Pd6Te (space group No. 166)
functional: r²SCAN
formation energy: -0.14 eV per atom

Cu2SnSeS2 (space group Cmc21)
functional: r²SCAN
N_3d(EF) of Cu in states/(eV·Cu atom): 0.006
N_5s(EF) of Sn in states/(eV·Sn atom): 0.00
N_5p(EF) of Sn in states/(eV·Sn atom): 0.00
N_4p(EF) of Se in states/(eV·Se atom): 0.003
N_3p(EF) of S in states/(eV·S atom): 0.005

Cs2DyS4Tb (space group No. 164)
functional: HSE06
remark: 4f levels left out
calculated band gap: 3.06 eV

Ba2C2F3O6Y (space group No. 60)
functional: r²SCAN
mean Bader effective charge QB of Ba: 1.72 e
mean Bader effective charge QB of Y: 2.35 e
mean Bader effective charge QB of C: 2.36 e
mean Bader effective charge QB of O: -1.33 e
mean Bader effective charge QB of F: -0.84 e

InTi3Zn (space group No. 12)
functional: r²SCAN
shortest Ti–Zn distance: 2.71 angstrom
shortest Ti–Ti distance: 2.76 angstrom
shortest Ti–In distance: 2.83 angstrom

Ta3SBr7 (space group Cm)
functional: r2SCAN+rVV10
shear modulus G: 20.7 GPa
elastic modulus: 51.9 GPa
Poisson's ratio ν: 0.25
ρ_calc: 6.85 g/cm³
hydrostatic bulk modulus: 28.8 GPa
universal anisotropy index A^U: 4.0

SrSc2Mg9 (space group R-3m)
functional: r²SCAN
μ0M: 0.028 T
spin polarisation at the Fermi level: 13 %

Ag8Au4Bi (space group No. 25)
functional: r²SCAN
free-carrier plasma frequency: 6.00 eV
RMS Fermi velocity: 9.95 ×10⁵ m/s
ρ0 × λ: 14.2 ×10⁻¹⁶ Ω m²
minimum plasma frequency: 4.60 eV
maximum Drude plasma frequency: 7.06 eV
figure of merit ρλ along the optimal transport axis: 9.93 ×10⁻¹⁶ Ω m²

FeKNiO8P2 (space group No. 14)
functional: r2SCAN+U
conduction-band effective mass along the [10−1] axis: 43 mₑ

In3Ni2Y3 (space group No. 189)
functional: r²SCAN
number of electrons in occupied 4d states per Y atom: 2.2
DOS-weighted average of E − EF over occupied Y 4d states: -2.05 eV
number of electrons in occupied 3d states per Ni atom: 8.9
DOS-weighted average of E − EF over occupied Ni 3d states: -1.70 eV
number of electrons in occupied 5s states per In atom: 1.1
DOS-weighted average of E − EF over occupied In 5s states: -5.79 eV

GaScZn (space group No. 44)
functional: r²SCAN
V/N: 17.3 Å³/atom

NPSr2Zn (space group No. 11)
functional: r²SCAN
principal component of the electric field gradient at the nitrogen site: -2.52 ×10²¹ V/m²
N quadrupolar asymmetry parameter ηQ: 0.97
abs(CQ) for N: 1.25 MHz
highest N NQR frequency: 1.24 MHz